RPBE predicts that a missing oxygen atom near the interface of o-Hf0.5Zr0.5O2(100) on a-SiO2 (5.0 Å into the amorphous SiO2 from interface 1, total charge 0, reaction: Si-Si + a free H atom → Si• + H-Si, or a bridge of H) (remark: one path at one site in one model; may include a change elsewhere in the stack; not checked against measurements) has an energy of the transition state relative to the neutral site alone and a free H atom of 0.16 eV and an energy of the final state relative to the neutral site alone and a free H atom of -1.35 eV.